First-principles data

At the DFT (r2SCAN) level, HfCuGe2 [P4/nmm] shows a ρ of 9.97 g/cm^3, a formation energy ΔE$_{cp}$ relative to the most competing phases of -3 meV/atom, a cohesive energy of 4.92 eV atom⁻¹ and a density of states at the Fermi level of 0.36 per eV per atom.
According to DFT (PBE), LaIrB [P213] has a ΔH$_{f}$ of -0.54 eV atom⁻¹.